{"formula": "thermally activated (plasma-free) ALD of NbSi₂ on NbSi₂(101̄2) with Si termination, half-cycles in the order Nb(CH₃O)₅, SiH₃N(CH₃)₂", "case": "doses: 10 Pa for 2 s then 100 Pa for 10 s, with 5 s purges", "xc": "a mean-field microkinetic model on r²SCAN+rVV10//rev-vdW-DF2 (worse than guessing on published processes)", "remark": "this model missed its lab check; growth from the precursor alone may be false; the model has no sink for the precursor's carbon, so any that stays limits growth; saturation is unsure, as dense layers rebuild the surface; no growth of NbSi2, with solid Nb6C5 favoured; that may be false, as this functional puts deposition too far uphill", "net areal density of Nb atoms added per cycle at 100 °C [atoms/nm²]": 0.00, "net areal density of Si atoms added per cycle at 100 °C [atoms/nm²]": 0.00}
{"formula": "Ru", "sg": "P63/mmc", "case": "Mg on Ru's site at the I2 stacking fault on (0001)", "xc": "RPBE on r²SCAN geometries", "remark": "not checked against measurements; the reference site may not be converged", "E_seg at the site nearest the fault plane, negative for binding [eV]": -0.530}
{"formula": "a 4-layer stack of MoS2 in AbA BcB CaC AcA stacking", "case": "sites lettered from the bottom, anions in capitals", "xc": "optB86b-vdW", "remark": "not checked against measurements", "VBM relative to the vacuum level above [eV]": -5.555, "CB edge position vs. top vacuum level [eV]": -4.544}
{"formula": "clean Si0.75Ge0.25(001)-2×1", "case": "band of the symmetric Si-Cl stretch of Cl bonded to Si (mixed with the Si-Si stretch of SiH bonded to two Cl and Si; one mode per cell) at the reacting site after the step SiH2Cl2(g) → SiHCl2* + H* (at the two atoms of one dimer (bare Si and bare Si)), 2.4 nm² supercell", "xc": "r²SCAN+rVV10", "remark": "the product may have lower forms", "harmonic wavenumber [1/cm]": 535}
{"formula": "amorphous In-Ga-Zn oxide (In:Ga:Zn = 2:1:3)", "case": "O atom (bonded to 4 Zn; 3.08 Å from the defect) at an O vacancy (charge +2; the missing O was bonded to 2 In, 1 Ga and 1 Zn; nearest metals In at 2.4 Å, In at 2.5 Å, Zn at 2.6 Å, Ga at 2.8 Å and Zn at 2.9 Å)", "xc": "LAK on r²SCAN geometries", "remark": "such values missed their lab check; a learned potential made the glass", "¹⁷O quadrupolar coupling constant C_Q [MHz]": 2.29}
{"formula": "F solute occupying an interstitial site at a Σ75 (3 4̄ 0)/(2 1̄1 10) asymmetric boundary in bcc Mo, θ = 52.2°", "case": "MLFF-screened site, rank 16 out of 129 counting from the most stable, areal solute concentration 0.67 atoms/nm²", "xc": "DFT (r2SCAN)", "remark": "not checked against measurements", "solute segregation energy with respect to the most stable solute site in bulk Mo (negative for attraction) [eV]": -2.65}
{"formula": "argutite (GeO₂)", "case": "vacancy-vacancy pair (V_O–V_O), ground-state configuration in each charge state", "xc": "DFT (r2SCAN)", "remark": "not checked against measurements", "lowest eigenvalue of the elastic dipole tensor in charge state 0 (positive for lattice expansion) [eV]": -7.8, "intermediate eigenvalue of the elastic dipole tensor in charge state 0 (positive for lattice expansion) [eV]": 5.1, "largest principal value of the elastic dipole tensor in charge state 0 (positive for lattice expansion) [eV]": 9.3}
{"formula": "NiAl (110), bare", "case": "reaction Hf(NMe2)4 → Hf(NMe2)3* + NMe2* (Hf(NMe2)4 = tetrakis(dimethylamido)hafnium), 0.92 nm² surface unit cell", "xc": "r²SCAN+rVV10", "remark": "not checked against measurements", "ΔE, separated reactants → adsorbed products [eV]": -1.85}
{"formula": "gas-phase silylation Ru(acac)2(CO)2 + Si2H6 → Ru(SiH3)(acac)(CO)2 + SiH3OC(CH3)(CHC(CH3)(O))", "case": "acac: acetylacetonate", "xc": "ωB97X-D3(BJ)", "Ru-Si bond length in the first product (bond formed by the reaction) [Å]": 2.30, "BO_Mayer(Ru–Si) of the new bond in product 1": 1.08, "q_Ru (Hirshfeld, product 1) [e]": 0.31}
{"formula": "amorphous InGaZnO₄ quenched at 270 K/ps", "case": "O atom (neighbours Ga at 1.86 Å (which has 4 O), Ga at 1.93 Å (3 O), Zn at 2.06 Å (5 O), In at 2.51 Å (5 O); 2.58 Å from the defect) at an O vacancy holding one H (charge +1; as H on metal; the missing O was bonded to 2 In, 1 Ga and 1 Zn; nearest metals Ga at 1.8 Å, Zn at 2.2 Å, In at 2.6 Å, In at 2.8 Å and Ga at 3.3 Å)", "xc": "HSE06 ΔSCF on r²SCAN geometries", "remark": "not checked against measurements; a learned potential made the glass; without the cell's charged background, about 0.2 eV higher per unit of positive charge", "O 1s core-level binding energy shift relative to the O average in the defect-free film [eV]": 0.40}
{"formula": "beta-Si₃N₄", "sg": "#176", "case": "C-Ti pair (C_Si–Ti_Si), C1 geometry, q = +1", "xc": "HSE06 at r²SCAN's lattice", "mean separation of the defect's carbon atom from 3 neighbouring nitrogen atoms [Å]": 1.375}
{"formula": "(010) YF₃ surface", "case": "reaction Y* + 3 F* + SiH4(g) → Y vacancy + YHF2(g) + SiH3F(g) at a top Y atom (originally bonded to 8 F), surface unit cell of 1.66 nm²", "xc": "r²SCAN+rVV10", "remark": "this method missed its lab check on which materials etch", "energy of the overall reaction per atom removed [eV]": 7.81}
{"formula": "neutral Ar atom interacting with a neutral Tc atom in vacuum", "case": "minimum-energy electronic state among those found", "xc": "scalar-relativistic r²SCAN", "energy of the HOMO with the atoms 1.2 Å apart [eV]": -4.81, "energy of the HOMO with the atoms 1.3 Å apart [eV]": -4.82, "energy of the HOMO with the atoms 1.4 Å apart [eV]": -4.42, "energy of the HOMO with the atoms 1.5 Å apart [eV]": -3.99, "energy of the HOMO with the atoms 1.6 Å apart [eV]": -3.68, "energy of the HOMO with the atoms 1.8 Å apart [eV]": -3.26}
{"formula": "OSG network (SiCOH) of composition Si₂₂C₂₂O₃₃H₆₆ with as many CH3 groups as silicon atoms", "case": "reaction Si-CH3 + NH3 → Si-NH2 + CH4 of one molecule with one Si-CH3 bond, one bond selected for low E_TS, r = 1.84 Å, θ(Si–C–X) = 110°/111°/113°, nearest neighbors of attacked Si: 3 O and 1 C, of leaving C: 3 H and 1 Si", "xc": "r²SCAN+rVV10", "remark": "not checked against measurements; the glass is a bond-switching model", "energy of the pre-reaction complex relative to the gas-phase molecule and the bare glass [eV]": -0.16}
{"formula": "gaseous BH2(CF3)", "case": "name: (trifluoromethyl)borane", "xc": "ωB97M-V//ωB97X-D3(BJ)", "remark": "not checked against measurements", "vertical EA [eV]": 0.65, "electron affinity E(optimized neutral) − E(optimized anion) [eV]": 0.94, "vertical detachment energy of the anion [eV]": 1.18}
{"formula": "a-InGaZnO (In:Ga:Zn = 3:1:1)", "case": "In atom (bonded to 7 O; 2.36 Å from the defect) at interstitial H (charge -1; as a hydroxyl; nearest metals In at 2.4 Å, In at 2.5 Å, In at 2.9 Å, Ga at 2.9 Å and Ga at 3.3 Å)", "xc": "HSE06 on r²SCAN geometries", "remark": "such values missed their lab check, which had only other elements; a learned potential made the glass; metals trap two of the electrons, and in HSE06 such forms are almost never as stable as charge +1; the sign means little, as η is near 1", "C_Q(¹¹⁵In) [MHz]": -278}